Task: estimate the r2SCAN result for LiCu7Sb8F48 (space group Fm-3m).
Answer: bulk modulus 56 GPa

Task: estimate the r2SCAN result for YIn(AsO4)2 (space group I-4m2).
Answer: bulk modulus 142 GPa

Q: What does r2SCAN give for InWO4 (space group P2/c)?
A: The bulk modulus is 144 GPa.

Task: estimate the r2SCAN+rVV10 result for InSbSi2Te6 (space group P312).
Answer: bulk modulus 25 GPa